C in place of Si close to the boundary between the SiO2 film and the 4H-SiC(1-100) substrate, 0.3 Å into 4H-SiC from interface 2, site bonded to 3 C + 1 O
functional: HSE
remark: one site in one model; one charge is only metastable; this method missed its lab check
E_opt(-2 → -1) above EV of 4H-SiC: 2.55 eV
E(q = -1, geometry of q = -2) − E(q = -1, relaxed geometry): 0.94 eV
ΔQ (-1/-2): 1.7 amu^½ Å